Computed values

Crystal & Space group & Case & Method & Heat of formation [eV per atom] \\
\hline
Zn₃CoSe₄ & No. 26 & - & r2SCAN & -0.70 \\
GdScS₃ & No. 62 & - & r2SCAN & -2.24 \\
ScCo₂Si₂ & No. 129 & - & r2SCAN & -0.65 \\
MnFe₃BAs₂ & No. 84 & - & r2SCAN & -0.16 \\
Cu₁₆ZnGa₁₅Se₁₆S₁₅At & No. 1 & - & r2SCANh & -0.67 \\
Ag2Cd2InV3O12 & C2 & no spin & r2SCAN & -1.91 \\
Os₂TaAl & No. 225 & - & r2SCAN+rVV10 & -0.64 \\
Hf₃InN & No. 221 & - & r2SCAN & -0.80 \\
BaCa2O3 & P-3m1 & - & r2SCAN & -2.99 \\
GdSnI₈O₂₃Cl & No. 1 & - & rev-vdW-DF2 & -0.72 \\
GaClF2 & P-1 & - & HSE06+D3 & -2.27 \\
K₄(PO₄)(OH) & No. 198 & - & r2SCAN & -2.07 \\